compound & space group & system & functional & remark & result \\
\hline
ZrIr2In & P4/mmm & neutral antisite iridium on the indium sublattice, 32-atom cell & GGA-PBEsol & - & density of electronic states g(E) within roughly 0.4 eV on either side of the Fermi level 0.359 states/eV per atom \\
Mg4Ag4Zn7Ga & Immm & middle pair & HSE & - & density of electronic states g(E) within roughly 0.4 eV on either side of the Fermi level 0.248 states/eV per atom \\
Zr4InGeN2 & P-6m2 & - & r²SCAN & - & density of electronic states g(E) within roughly 0.4 eV on either side of the Fermi level 0.421 states/eV per atom \\
Ba5Ag3 & Fmmm & indium dopant on a silver site (10-fold site), 1 in 12 & r²SCAN & - & density of electronic states g(E) within roughly 0.4 eV on either side of the Fermi level 0.998 states/eV per atom \\
SrMg2In6 & Immm & neutral indium vacancy defect (5-fold site), 36-atom cell & GGA-PBEsol & doubtful: a label or description may not fit the structure that was computed & density of electronic states g(E) within roughly 0.4 eV on either side of the Fermi level 0.400 states/eV per atom \\
Chevrel-phase NaMo6Se8 & - & - & r²SCAN+D3(BJ)-ATM & - & density of electronic states g(E) within roughly 0.4 eV on either side of the Fermi level 0.471 states/eV per atom \\
Sc2TiSnN & P4/mmm & indium dopant on a scandium site, 1 in 12 & r²SCAN & - & density of electronic states g(E) within roughly 0.4 eV on either side of the Fermi level 0.804 states/eV per atom \\
Hf5ZrRuS & P1 & - & HSE & - & density of electronic states g(E) within roughly 0.4 eV on either side of the Fermi level 0.442 states/eV per atom \\
ZrPt2Se3Te3 & Cm & - & r²SCAN+D3(BJ) & - & density of electronic states g(E) within roughly 0.4 eV on either side of the Fermi level 0.251 states/eV per atom \\
Nb5Te4 & I4/m & - & rMS-RPBEl & - & density of electronic states g(E) within roughly 0.4 eV on either side of the Fermi level 0.619 states/eV per atom \\
Zr6N & C2/m & - & optPBE-vdW & - & density of electronic states g(E) within roughly 0.4 eV on either side of the Fermi level 0.952 states/eV per atom \\
MgLa2Cu4Si3 & C222 & zinc dopant on a silicon site (5-fold site), 1 in 9 & GGA-PBEsol & - & density of electronic states g(E) within roughly 0.4 eV on either side of the Fermi level 0.485 states/eV per atom \\
Pd2In3 & P-3m1 & cadmium dopant on an indium site (6-fold site), 1 in 18 & MS-PBEl & - & density of electronic states g(E) within roughly 0.4 eV on either side of the Fermi level 0.275 states/eV per atom \\
hP12-tungsten diboride & P6_3/mmc & palladium dopant on a tungsten site, 6.25% Pd & r²SCAN & - & density of electronic states g(E) within roughly 0.4 eV on either side of the Fermi level 0.252 states/eV per atom \\
Re3P4 & P-1 & neutral phosphorus vacancy defect (next to 1 P and 4 Re), 35-atom cell & r²SCAN+SOC & - & density of electronic states g(E) within roughly 0.4 eV on either side of the Fermi level 0.402 states/eV per atom \\
Pt4Pd3Al & Fmmm & - & GAM & - & density of electronic states g(E) within roughly 0.4 eV on either side of the Fermi level 1.005 states/eV per atom \\
Sc2Ni4GaGe3 & P-4m2 & indium dopant on a germanium site (4-fold site), 1 in 12 & r²SCAN+SOC & - & density of electronic states g(E) within roughly 0.4 eV on either side of the Fermi level 0.616 states/eV per atom \\
L12 PtNi3 & Pm-3m & gold dopant on a nickel site, 1 in 24 & r²SCAN & - & density of electronic states g(E) within roughly 0.4 eV on either side of the Fermi level 1.116 states/eV per atom; spin polarization near the Fermi level -72.06 %; cell spin magnetic moment 22.5 μ_B; maximum spin magnetic moment on a single atom 0.930 μ_B \\
Hf3Pt2NiAl3 & P31m & neutral antisite platinum on the hafnium sublattice, 27-atom cell & AM05 & - & density of electronic states g(E) within roughly 0.4 eV on either side of the Fermi level 0.480 states/eV per atom \\
PtCu6 & R-3 & - & GGA-PBEsol & - & density of electronic states g(E) within roughly 0.4 eV on either side of the Fermi level 0.332 states/eV per atom \\
Mn4Al13Si4 & I-4m2 & iron dopant on a manganese site, 1 in 8 & HSE & - & density of electronic states g(E) within roughly 0.4 eV on either side of the Fermi level 0.322 states/eV per atom; spin polarization near the Fermi level 8.61 %; cell spin magnetic moment 18.85 μ_B; maximum spin magnetic moment on a single atom 3.048 μ_B \\
Ba2TiTaO6 & Fm-3m & tungsten dopant on a tantalum site, 1 in 4 & WC & - & density of electronic states g(E) within roughly 0.4 eV on either side of the Fermi level 0.236 states/eV per atom \\
α-tungsten diphosphide & - & scandium dopant on a tungsten site, 25% Sc & MN15-L & doubtful: the average over energy may be far from the value at the Fermi level itself, and can even change the other way & density of electronic states g(E) within roughly 0.4 eV on either side of the Fermi level 0.269 states/eV per atom \\
Co3Si & P63/mmc & Zn substituting for Si, 1 in 6 & r²SCAN & doubtful: the cells may be in different spin or electronic states, so their differences needn't come from the stated change & density of electronic states g(E) within roughly 0.4 eV on either side of the Fermi level 0.945 states/eV per atom \\